Computed values

Formula	Symmetry	Theory	ε_inf	RI	Birefringence δ	Reflectance R (hν < Eg)	αe [Å³ per formula unit]
Nb2MoO8	P1	hybrid DFT (HSE06)	4.48	2.12	0.160	0.128	19.9